At the DFT-r2SCAN level, TcSeS (F-43m) shows a m_e* of 0.42 m_0.

At the DFT-r2SCAN level, LaAg2In3 (C2/m) shows an EFG V_zz (La) of -4.58 ×10²¹ V/m², an asymmetry parameter of the electric field gradient at La of 0.92, a magnitude of the La quadrupole coupling constant of 22.8 MHz and a max. NQR freq. (La) of 4.44 MHz.